We ran PET-OMat-S (machine-learned potential) on AlB2PAs2 (Imm2, orthorhombic) (-2% axial strain in the [010] direction) and found that its E_strained − E_unstrained is 4.367 meV/atom and its σ_uniaxial (tensile > 0) is -4.337 GPa.
When PtRbO6Cl (P312, trigonal) (+0.5% axial strain in the [0001] direction) is calculated with optB88-vdW, the E_strained − E_unstrained is 0.073 meV/atom and the σ_uniaxial (tensile > 0) is 0.318 GPa.
When Ba3PtO4 (barium platinum oxide) (I4/mmm, tetragonal) ((001) in-plane biaxial strain of -1%) is calculated with r2SCAN+SOC, the E_strained − E_unstrained is 3.625 meV/atom and the ⟨σ∥⟩ (tension positive) is -3.247 GPa.
When half-Heusler SnPtZr (+1.5% axial strain in the [001] direction) is calculated with DFT-r2SCAN, the E_strained − E_unstrained is 2.369 meV/atom and the σ_uniaxial (tensile > 0) is 2.333 GPa.
We ran MACE-MPA-0+D3(BJ) (machine-learned potential) on CuAlTe2 (I-42d) (+3% biaxial strain in the (100) plane) and found that its E_strained − E_unstrained is 9.090 meV/atom and its ⟨σ∥⟩ (tension positive) is 1.728 GPa.
We ran DFT-r2SCAN on Al5InAsSb5 (P3m1, trigonal) ((11-20) in-plane biaxial strain of +3%) and found that its E_strained − E_unstrained is 18.61 meV/atom and its ⟨σ∥⟩ (tension positive) is 3.286 GPa.
When Tl3TeBr (C2/m, monoclinic) (+3% (100) biaxial strain, out-of-plane dimension fixed) is calculated with WC, the E_strained − E_unstrained is 8.529 meV/atom and the ⟨σ∥⟩ (tension positive) is 1.184 GPa.
We ran r2SCAN+D3(BJ) on MoW3S5Se3 (P3m1, trigonal) (+0.8% axial strain in the [11-20] direction) and found that its E_strained − E_unstrained is 0.803 meV/atom and its σ_uniaxial (tensile > 0) is 1.690 GPa.
When ScZrTaO6 (scandium zirconium tantalum oxide) (P42nm, tetragonal) ((001) in-plane biaxial strain of -2.4%) is calculated with MACE-MPA-0+D3(BJ) (machine-learned potential), the E_strained − E_unstrained is 15.69 meV/atom and the ⟨σ∥⟩ (tension positive) is -8.644 GPa.
When CaMgO2 (calcium magnesium dioxide) (Pmmn, orthorhombic) ((001) in-plane biaxial strain of +0.8%) is calculated with DFT-r2SCAN, the E_strained − E_unstrained is 1.333 meV/atom and the ⟨σ∥⟩ (tension positive) is 2.278 GPa.
When antifluorite distrontium silicide ((001) in-plane biaxial strain of -0.8%) is calculated with GAM, the E_strained − E_unstrained is 1.586 meV/atom and the ⟨σ∥⟩ (tension positive) is -0.605 GPa.
When rock salt scandium monosulphide (Fm-3m, cubic) (-1.5% axial strain in the [001] direction) is calculated with PET-MAD-S 1.6 (machine-learned potential), the E_strained − E_unstrained is 3.077 meV/atom and the σ_uniaxial (tensile > 0) is -3.812 GPa.
When La2CrMoO8 (C2) (+3% uniaxial strain along [001]) is calculated with SevenNet-0 (machine-learned potential), the E_strained − E_unstrained is 2.105 meV/atom and the σ_uniaxial (tensile > 0) is 0.512 GPa.
We ran PET-MAD-S 1.6+D3(BJ) (machine-learned potential) on MgV2O6 (magnesium metavanadate) (C2/m, monoclinic) ((001) in-plane biaxial strain of -1.6%) and found that its E_strained − E_unstrained is 1.570 meV/atom and its ⟨σ∥⟩ (tension positive) is -1.153 GPa.
We ran DFT-PBEsol on Nb2MoO8 (P1) (+2.4% biaxial strain in the (001) plane) and found that its E_strained − E_unstrained is 9.524 meV/atom and its ⟨σ∥⟩ (tension positive) is 4.216 GPa.
We ran r2SCAN+SOC on KTlI2 (potassium thallium iodide) (R3m, rhombohedral) (+4.5% axial strain in the [11-20] direction) and found that its E_strained − E_unstrained is 2.628 meV/atom and its σ_uniaxial (tensile > 0) is 0.421 GPa.